DFT results

[PET-OMAD-S (machine-learned potential)] ordered CdS0.5Se0.5 [C2, monoclinic]: relative energy E_rel (reference: I212121 ordering) = 0.486 meV per atom